Crystal; System; Method; Remark; Result
bare W(110) slab; "reaction SiH3(NiPr2) → SiH2(NiPr2)* + H* (SiH3(NiPr2) = (diisopropylamino)silane) at a full inhibitor layer of butanethiol (bound by BuSH → C4H9S* + ½ H2; 6.1 per nm²), less one molecule per cell,, supercell area of 1.48 nm²"; r²SCAN+rVV10; "not checked against measurements; the reference layer relaxed to a lower form"; ΔE_rxn (separated reactants → adsorbed products) -0.17 eV
disordered RuO2/Ru(0001) with 3.8 OH nm⁻², a stand-in for ruthenium's native oxide; reaction O-H* + MoO2Br2 → O-MoOBr2(OH)*, supercell area of 1.57 nm²; r²SCAN+rVV10; "not checked against measurements; one patch of a glass that a learned potential made; other bonds change too"; ΔE_rxn (separated reactants → adsorbed products) -1.14 eV
a-Si3N4 with 4.3 NH2/nm² and 4.3 NH/nm²; "reaction C2H2N3* + H2O → triazole + OH* at a full inhibitor layer of 1,2,4-triazole (bound by triazole + NH2* → C2H2N3* + NH3; 3.4 per nm²), supercell area of 1.16 nm²"; r²SCAN+rVV10; "this method missed its lab check on layers' densities and losses; its edge-sharing tetrahedra may be unusually reactive; one patch of a glass that a learned potential made; the slab has a lower form"; "ΔE_rxn (separated reactants → adsorbed products) -1.30 eV; ΔE_rxn (separated reactants → separated products) -0.28 eV; product desorption energy 1.02 eV"
wurtzite CoO(0001) with 5.7 bridging OH per nm² (a model of cobalt's native oxide); "reaction MoO2Cl2 → MoO2Cl* + Cl* at a full inhibitor layer of acetylacetone (enol) (bound by Hacac + OH* → C5H7O2* + H2O; 2.8 per nm²), 1.40 nm² cell"; rev-vdW-DF2//r²SCAN+rVV10; "not checked against measurements; this method nearly closes the oxide's gap"; ΔE_rxn (separated reactants → adsorbed products) -1.93 eV
bare Ru(0001); "reaction RuO4 → RuO4* (between the inhibitors) at a full inhibitor layer of 1-octanethiol (bound by OctSH → C8H17S* + ½ H2; 5.7 per nm²), 1.57 nm² cell"; optB88-vdW//r²SCAN+rVV10; "not checked against measurements; the inhibitors move aside, over an unknown barrier"; ΔE_rxn (separated reactants → adsorbed products) -2.04 eV
amorphous Al2O3 surface with an OH density of 7.2 nm⁻²; reaction SiHCl3 → SiHCl2* + Cl* (with one of the surface's OH pulled off it and onto the Si, so that the unit has no bond to the surface), supercell area of 1.11 nm²; HSE06-D3(BJ)//r²SCAN+rVV10; "not checked against measurements; a product has no bond to the surface, and might desorb; one patch of a glass that a learned potential made; other bonds change too; the slab has a lower form"; ΔE_rxn (separated reactants → adsorbed products) -1.31 eV
clean CoSi2(111) surface with Si-Co-Si trilayer termination; "reaction Ru(tmm)(CO)3 → Ru(tmm)(CO)2* + CO* (Ru(tmm)(CO)3 = tricarbonyl(trimethylenemethane)ruthenium) at a full inhibitor layer of (dimethylamino)trimethylsilane (bound by SiMe3(NMe2) → SiC5H14N* + H*; 2.7 per nm²), less one molecule per cell,, supercell area of 1.10 nm²"; r²SCAN+rVV10; not checked against measurements; ΔE_rxn (separated reactants → adsorbed products) -1.95 eV
bare (100) face of TiN; "reaction Mo(MeCp)(CO)2(NO) → O* + C8H7MoNO2* (Mo(MeCp)(CO)2(NO) = dicarbonyl(methylcyclopentadienyl)(nitrosyl)molybdenum) at a full inhibitor layer of aniline (bound by aniline → C6H6N* + ½ H2; 4.5 per nm²), less one molecule per cell,, supercell area of 1.78 nm²"; optB88-vdW//r²SCAN+rVV10; "not checked against measurements; other bonds change too"; ΔE_rxn (separated reactants → adsorbed products) -3.18 eV